{"formula": "bilayer of GaSe-type GaInS2 (S-Ga-In-S from the bottom) on ZrS2 sliding from AbC AbbA to AbC BccB stacking", "case": "bottom-up stacking notation, uppercase anions, strained into a commensurate 1×1 cell", "xc": "HSE06-D3(BJ) on r²SCAN+rVV10 geometries", "remark": "not checked against measurements", "change in the electrostatic potential step (top vacuum minus bottom vacuum) [mV]": 2.7, "switchable P_2D (half the absolute change in vertical dipole per area) [pC/m]": 0.012}
{"formula": "hexagonal niobium disilicide", "sg": "P6222", "case": "C_i", "xc": "RPBE", "remark": "not checked against measurements", "defect formation energy relative to the lowest-energy C site at the Si-rich limit where a native defect becomes spontaneous [eV]": 0.78}
{"formula": "α-aluminum(III) oxide", "sg": "R-3c", "case": "Vac_Al–Y_Al pair, global-minimum configuration found for each charge state", "xc": "HSE06 hybrid DFT", "remark": "not checked against measurements", "lowest principal value of the elastic dipole tensor for q = -1, E_F = E_VBM (positive = expansive) [eV]": 16.0, "middle of the three eigenvalues of the elastic dipole P, charge state q = -1, Fermi level pinned at the VBM, P > 0 for expansion [eV]": 27.3, "most positive principal value of the elastic dipole tensor for charge state -1, Fermi level pinned at the VBM (positive for an expansive defect) [eV]": 34.5}
{"formula": "amorphous 2:1:1 indium-gallium-zinc oxide", "case": "O atom (neighbours In at 2.05 Å (which has 5 O), In at 2.09 Å (6 O), In at 2.19 Å (6 O); 2.94 Å from the defect) at an O vacancy (charge 0; the missing O was bonded to 1 In, 2 Ga and 1 Zn; nearest metals Ga at 1.6 Å, Ga at 1.6 Å, In at 2.2 Å, Zn at 2.4 Å and In at 3.7 Å), spectral broadening 1 eV, measured ZnO peak used as the energy calibration standard", "xc": "r²SCAN with half a core hole", "remark": "not checked against measurements; a learned potential made the glass", "oxygen K-edge photoabsorption cross section at peak 1 of 2 [Mb]": 0.91, "peak absorption cross section at the oxygen K edge (2nd peak out of 2) [Mb]": 0.98}
{"formula": "clean Ta(110) single-crystal surface", "case": "ordered monolayer of the phosphonic acid C6H2F5O3P (R-PO(OH)2 → RPO3H* + ½ H2, R = pentafluorophenyl)", "xc": "r²SCAN+rVV10 on rev-vdW-DF2 geometries", "remark": "this kind of calculation missed its lab check", "optimal packing density among 3.26, 3.72 and 4.35 (lowest energy per molecule) [molecules/nm²]": 3.26}
{"formula": "hexagonal niobium(III) nitride", "sg": "P-6m2", "case": "vacancy-mediated migration of In, substituting for Nb, as a complex with a vacant Nb site", "xc": "PBEsol on r²SCAN geometries", "remark": "not checked against measurements", "solute–vacancy binding energy (positive = attractive) [eV]": 0.46}
{"formula": "wurtzite gallium mononitride", "sg": "P63mc", "case": "Ti_i, charge +4, atom: Ti with 6 N at 1.82 to 2.68 Å and 6 Ga at 2.52 to 2.72 Å, part of the defect", "xc": "r2SCAN meta-GGA", "ground-state partial charge on titanium from Bader analysis [e]": 1.88}
{"formula": "short-circuited TiN(111)/wz-Al0.67Sc0.33N(0001)/TiN(111) heterostructure with each electrode terminated by its Ti plane", "case": "8 cation planes, ordered zigzag-chain alloy, strained rock-salt TiN (film lattice), abrupt monodomain, Mo replacing the metal of the top electrode's first plane, P toward the top interface", "xc": "TASK on r²SCAN+rVV10 geometries", "remark": "not checked against measurements; the electrode is strained by up to 5.6%", "top-interface electron Schottky barrier shift with respect to the unmodified interface [eV]": -0.04}